DFT results

1. Cu2Ni4Se5 (P63/mmc, no. 194): r²SCAN+rVV10 computed Eg 0.1 eV
2. Mo3Fe2SiC (Fd-3m, no. 227): r2SCAN atomic volume 12 Å^3/atom
3. Co2TeO6 (P-31m, no. 162): r²SCAN+rVV10 ΔHf -1.2 eV atom⁻¹
4. Mn6TeO12 (R-3, no. 148): r2SCAN atomic volume 10 Å^3/atom
5. MnSiO4 (I41md, no. 109), (110) face: r2SCAN surface energy per unit area 1.3 J m-2
6. RbMnO2 (I-42d, no. 122): a test of r²SCAN+U's magnetic order (no splitting calculated) mean altermagnetic spin-splitting energy calculated with the HSE06 hybrid functional 0.000 eV
7. Li5Fe3O8 (C222, no. 21): r²SCAN+U shear modulus of elasticity 85 GPa, Young's modulus E 210 GPa
8. Fe2GeO5 (Pbam, no. 55): r²SCAN+U crystallographic density Dx 4.40 g/cm3, E_compound − E_competing phases 63 meV atom⁻¹